titanium diboride (P6/mmm, #191), fluorine trapped by the boron vacancy, F with 3 Ti and 4 B neighbors by DFT (r2SCAN) -> closest F-Ti contact 1.95 Å, closest F-B contact 2.22 Å, off-centre distance of fluorine from the closest ideal boron site (vacated) 1.00 Å